First-principles data

Q: What does DFT (r2SCAN) give for antimony segregated at the Mo(001)∥TiN(001) coincidence interface (1 solute per 0.79 nm², 8:9 surface unit cell match, twist angle 45°, TiN strain -0.7% and -0.7%) (remark: not checked against measurements; an idealized interface, with no sites tried inside the TiN)?
A: The ΔE_seg for the most stable segregation site, bulk Mo substitutional reference (negative = attractive) is -1.55 eV.

Task: estimate the transition-state theory on PBEsol result for a single Pd adatom on Mo(100) (remark: the same calculation in r2SCAN+rVV10 missed its lab check on barriers).
Answer: per-path rate constant for hopping in the lowest-barrier direction at 25 °C 0.40 s⁻¹, per-path rate constant for hopping in the lowest-barrier direction at 100 °C 150 s⁻¹, per-path rate constant for hopping in the lowest-barrier direction at 250 °C 130000 s⁻¹ and per-path rate constant for hopping in the lowest-barrier direction at 400 °C 5.5e+06 s⁻¹

Task: estimate the HSE06 on r2SCAN geometries result for a Ga atom (bonded to 5 O at 1.85 to 1.97 Å) in amorphous InGaZnO_x (In/Ga/Zn molar ratio 1/4/1) (defect-free, melt-quenched sample 4) (remark: such values missed their lab check; a learned potential made the glass).
Answer: C_Q(⁷¹Ga) 13.8 MHz

Task: estimate the HSE06+D3(BJ) result for an S vacancy decorated with 2 F atoms in the interfacial region of amorphous HfO2 on monolayer MoS2 (1.5 Å inside the MoS2 monolayer, measured from interface 1) (remark: one site in one model; the defect moves or rebonds away from this site; includes a wider rearrangement of the stack; involves a charge at which the stack's own anions bond to each other; this method missed its lab check).
Answer: (+2/0) charge transition level above the VBM of monolayer MoS2 0.21 eV

Task: estimate the r2SCAN ΔSCF on r2SCAN+rVV10 geometries result for a surface Hf atom (bonded to 6 O, and to F of the adsorbate; 1.6 Å below the adsorbate-free surface's top heavy atom) beside reacted WF6 (split into F5H2NW (with NH2 from the slab, on Hf and O) and F (on Hf)) on aminated m-HfO2(001) surface with bridging NH2 and bridging OH coverages of 3.8 and 3.8 nm⁻², respectively (at a coverage of 0.95/nm²) (remark: its lab check passed, but had no case like this; the surface is metastable, as it has a lower form; its calibration, in a metal, may not carry over; other products may be lower; less sure for a transition metal in a compound).
Answer: BE(Hf 4f7/2) relative to E_vac of the surface prior to adsorption (single-line experimental calibration) 21.24 eV

Task: estimate the r2SCAN+rVV10 result for the reaction Hf-O + CH3OH → Hf-OCH3 + H-O of one molecule with one Hf-O bond in non-crystalline HfSiO4 (reactant complex, one representative bond of original length 2.02 Å between the attacked Hf (bound to 6 O) and the leaving O (bound to 3 Hf, at 113° and 147° to the bond)) (remark: a learned potential made the glass; other bonds change too).
Answer: interatomic distance from the attacked Hf center to the leaving-group O 2.03 angstrom, internuclear distance r between the attacked hafnium and the oxygen of the attacking molecule 3.68 angstrom, O(molecule)–H(transferred) distance 1.01 angstrom and d(O_leaving–H_transferred) 3.34 angstrom

Q: What does RPBE on r2SCAN geometries give for La diffusion by exchange with a vacancy in Zr (space group P63/mmc) (on the Zr sublattice, in a pair with one Zr vacancy) (remark: not checked against measurements)?
A: The migration barrier in all three dimensions is 0.83 eV, the highest transition-state energy among the impurity hops, referenced to the ground-state impurity–vacancy complex is 0.83 eV and the Eb(solute–vacancy), with Eb > 0 for attraction is 0.41 eV.

Task: estimate the HSE06-D3(BJ)//r2SCAN+rVV10 with a ωB97M-V cluster correction result for the reaction O-Sc(C5H5)2* + H2O → O-Sc(C5H5)(OH)* + CpH (co-reactant's ligand exchange; following O-H* + ScCp3 → O-Sc(C5H5)2* + CpH; the grafted Sc is bonded to one O and one OH of the surface) on α-cristobalite SiO2(101) with 4.9 single silanols per nm² (1.63 nm² cell) (remark: not checked against measurements).
Answer: reaction energy after byproduct desorption, relative to the separated reactants 0.35 eV, energy of reaction with all products still adsorbed, relative to the isolated reactants -0.45 eV and energy cost of releasing the product molecule from the surface into the gas phase 0.79 eV

Task: estimate the r2SCAN+rVV10 result for polar orthorhombic (Pca21) HfO2 with Be on 3.12% of the cation sites and compensating vacancies on 1.56% of the O sites ((001) film at -2% biaxial strain, one quasi-random Hf31BeO63 cell, uniform polarization reversal with oxygen crossing the cation planes, through Pbcm) (remark: this method missed its lab check; real films switch at far lower fields).
Answer: intrinsic Ec from the steepest slope of the path (forward) 21.3 MV/cm and Ec,int from the path's maximum slope, backward direction 19.0 MV/cm

Task: estimate the HSE06 on r2SCAN geometries result for an O atom (bonded to 2 In and 1 Zn at 1.94 to 2.19 Å) in amorphous InGaZnO_x (In/Ga/Zn molar ratio 5/1/6) (defect-free, melt-quenched sample 5) (remark: such values missed their lab check; a learned potential made the glass).
Answer: ¹⁷O quadrupolar coupling constant C_Q 4.44 MHz

Q: What does PBEsol ΔSCF on r2SCAN+rVV10 geometries give for a surface Rh atom (bonded to 9 Rh, and to Mo of the adsorbate; 0.1 Å below the adsorbate-free surface's top heavy atom) beside intact adsorbed MoCl5 on bare Rh(111) (coverage 1.01 per nm²) (remark: its lab check passed, but had no case like this; includes a rearrangement of the slab)?
A: The EB(Rh 3d5/2) (EF = 0, calibrated to one experimental line) is 307.08 eV and the rhodium 3d5/2 core-electron binding energy shift (ΔCEBE) from the same level in the substrate is -0.13 eV.

Task: estimate the RPBE on r2SCAN+rVV10 geometries result for a shorted FeCAP made of (001)-oriented Pca21 Hf0.5Zr0.5O2 and (111)-oriented, titanium-terminated TiN electrodes (8 cation planes thick, ordered alloy, rock-salt TiN strained to the film, abrupt single-domain model, polarization relative to cubic fluorite, Mo in place of the metal of the electrode's first plane at the top interface, polarized toward the top interface) (remark: not checked against measurements; the reference film became distorted at an interface).
Answer: change in the top-interface n-type Schottky barrier height relative to the unmodified interface 1.45 eV

Task: estimate the r2SCAN+rVV10 result for a C atom (in C2H6N; bonded to 3 H and N; one of 2 alike) of reacted Sn(NMe2)4 (split into C6H18N3Sn (on Ni and Si) and C2H6N (on Si)) on bare (010) surface of NiSi (space group Pnma, b < a and b < c) (at a coverage of 0.44/nm²) (remark: the thin slab distorts; the surface is metastable, as it has a lower form; other products may be lower).
Answer: length of the shortest carbon–hydrogen bond 1.09 angstrom, longest C–H bond length 1.10 angstrom, bond length d(C-N) 1.47 angstrom and vertical distance above the highest heavy atom of the adsorbate-free surface 2.8 angstrom

Task: estimate the harmonic transition-state theory on r2SCAN+rVV10//rev-vdW-DF2 result for the reaction Si2Cl6* → 2 SiCl3* on Si-terminated NbSi2(10-12) precovered with 6.5 CH3 per nm² (1.53 nm² cell) (remark: the same calculation in rev-vdW-DF2 missed its lab check on clean surfaces' barriers; the surface itself rearranges; the layer rearranges into a higher form than its reference, and a lower one may exist; may include a further rebuilding of the surface; may be too fast, as any rise to the separated fragments isn't counted; further bonds break past the saddle).
Answer: log10 of the forward rate constant in s⁻¹ at 200 °C -10.5, log10 of the forward rate constant in s⁻¹ at 300 °C -6.5 and log10 of the forward rate constant in s⁻¹ at 400 °C -3.7

Task: estimate the rev-vdW-DF2 result for the reaction cyclo[CH2CH2CH2CH2CH2CH]* → cyclo[CH2CH2CH2CH2CHCH]* + H* on Mo/Si-terminated tetragonal MoSi2(110) (remark: not checked against measurements).
Answer: ΔE_rxn (species adsorbed separately) -0.14 eV

Task: estimate the PBEsol on r2SCAN geometries result for an additional Tl atom in F-doped silica glass (SiOF) with 7% F (net charge 0, mean of per-cell minimum-energy sites) (remark: not checked against measurements; the glass is a bond-switching model).
Answer: solution energy relative to bulk Tl 2.19 eV and solution energy with a gas-phase Tl atom as reference -0.19 eV